{"compound": "non-crystalline In-Ga oxide of metal composition In:Ga = 1:2", "system": "Ga atom (bonded to 4 O; to 5 O without the defect; 2.42 Å from the defect) at an O vacancy holding one H (charge +1; as H on metal; the missing O was bonded to 1 In and 2 Ga; nearest metals Ga at 1.7 Å, In at 2.2 Å, Ga at 2.4 Å, In at 3.2 Å and Ga at 3.6 Å)", "method": "HSE06 on r²SCAN geometries", "remark": "such values missed their lab check; a learned potential made the glass", "⁷¹Ga quadrupolar coupling constant C_Q [MHz]": 19.4}
{"compound": "non-crystalline In-Ga oxide of metal composition In:Ga = 1:5", "system": "Ga atom (bonded to 5 O; 3.78 Å from the defect) at an O vacancy holding one H (charge -1; as H on metal; the missing O was bonded to 1 In and 2 Ga; nearest metals Ga at 1.3 Å, Ga at 1.8 Å, In at 2.4 Å, Ga at 3.1 Å and Ga at 3.6 Å)", "method": "r2SCAN", "remark": "such values missed their lab check; a learned potential made the glass; the structure isn't a minimum in HSE06; it may ionize in a larger cell; metals trap two of the electrons, and in HSE06 such forms are almost never as stable as charge +1", "⁷¹Ga quadrupolar coupling constant C_Q [MHz]": 9.5, "quadrupolar asymmetry parameter η_Q": 0.71}